compound & case & theory & surface energy σ [J m⁻²] \\
\hline
1T'-tantalum ditelluride & (010) slab, 5.4-Å-thick slab & PBEsol & 0.67 \\